wurtzite BN, (11-20)-plane biaxial strain: +1.6%, cell clamped out of plane by PET-OMat-S (machine-learned potential) => energy relative to the unstrained cell 9.112 meV/atom, mean in-plane stress, positive in tension 14.77 GPa
CaO, -1.5% uniaxial deformation along [001] by rigid-ion Morse (force field) => energy relative to the unstrained cell 2.632 meV/atom, uniaxial stress, positive in tension -4.268 GPa
Hf2Ge in I4/mcm, No. 140, (001) plane strained biaxially by +1.2% by DFT-PBE => energy relative to the unstrained cell 4.990 meV/atom, mean in-plane stress, positive in tension 3.349 GPa
hexagonal close-packed Ti, (0001) plane strained biaxially by -1.5% by GFN1-xTB (tight binding) => energy relative to the unstrained cell 5.825 meV/atom, mean in-plane stress, positive in tension -4.210 GPa
fluorite-type In2Au, (111) plane strained biaxially by +2% by DFT-PBEsol (remark: doubtful) => energy relative to the unstrained cell 5.544 meV/atom
SiSn in P-6m2, +0.75% biaxial strain in the (0001) plane by GFN1-xTB (tight binding) => energy relative to the unstrained cell 1.133 meV/atom, mean in-plane stress, positive in tension 0.885 GPa
Mg2Si in Fm-3m, -0.8% uniaxial strain along [111] by WC => energy relative to the unstrained cell 0.474 meV/atom, uniaxial stress, positive in tension -0.885 GPa
rock-salt TiC in Fm-3m, No. 225, uniaxial ε_[111] = -1.5%, ε⊥ = 0 by GFN1-xTB (tight binding) => energy relative to the unstrained cell 3.101 meV/atom, uniaxial stress, positive in tension -7.073 GPa
Zn2BeS3 in P3m1, No. 156, (10-10) plane strained biaxially by +1% by PET-OMat-S+D3(BJ) (machine-learned potential) => energy relative to the unstrained cell 1.662 meV/atom, mean in-plane stress, positive in tension 1.513 GPa
ordered In0.5Ga0.5N in R-3m, No. 166, +3% uniaxial deformation along [0001] by SevenNet-l3i5 (machine-learned potential) => energy relative to the unstrained cell 9.239 meV/atom, uniaxial stress, positive in tension 8.703 GPa
Al2MgO4 spinel, (001)-plane biaxial strain: -4.5%, cell clamped out of plane by rigid-ion Morse (force field) => energy relative to the unstrained cell 59.83 meV/atom, mean in-plane stress, positive in tension -25.06 GPa
ScAlN2 in P-4m2, +2% biaxial strain in the (001) plane, other dimensions held by DFT (LDA) => energy relative to the unstrained cell 10.77 meV/atom, mean in-plane stress, positive in tension 6.928 GPa